Computed values

- HfNi11P in C2/m, point defect v_Ni^{×} (next to 8 Ni and 2 P), relative to the pure elements, supercell of 26 atoms: HSE (remark: doubtful: it includes the strain energy of another functional's geometry) formation energy 0.39 eV
- EuFe4Sb12 in Im-3, point defect Fe_Sb^{×}, relative to the pure elements, supercell of 34 atoms: GGA-PBEsol (remark: not the ground state; doubtful) formation energy 2.29 eV
- Cd4HgZnTe6 in R3, point defect Te_i^{×}, relative to the pure elements, supercell of 24 atoms: PBEsol+D3 (remark: doubtful: it includes the strain energy of another functional's geometry) formation energy 0.99 eV
- PbCl2-type EuCl2, point defect Cl_i^{×}, 24-site supercell, μ_Eu at the Eu-rich limit: MACE-MPA-0 (machine-learned potential) (remark: doubtful: the cells may differ in a second way, such as a distortion that only some of them made, so their differences needn't come from the stated change) formation energy 3.64 eV
- ZnAl2Se4 in P-42m, point defect Al_i^{×}, relative to the pure elements, supercell of 56 atoms: r²SCAN (remark: doubtful) formation energy 3.49 eV
- In2Al2N3P in Pm, point defect v_In^{×} (next to 2 N and 2 P), biaxial ε∥ = -2.4%, (001) plane in the ordered lattice's basis, cell size 32 atoms, μi at pure-element values: GGA-PBEsol formation energy -1.17 eV
- SnGe4SSe4 in Cm, point defect O_i^{×}, relative to the pure elements, supercell of 30 atoms: SevenNet-0 (machine-learned potential) (remark: doubtful: it relaxed to a cell whose proportions differ from the given one's by over 8%) formation energy -1.46 eV
- Sn2Ge4SeTe5 in Pm, neutral Te vacancy (site 5 of 5), 48-atom cell, from the pure elements: PET-OMAD-S (machine-learned potential) formation energy 1.54 eV